Q: What does PBEsol give for ThCr2Si2C (P4/mmm) (remark: the magnetic order is undecided)?
A: The net spin moment is 0.00 μ_B/atom.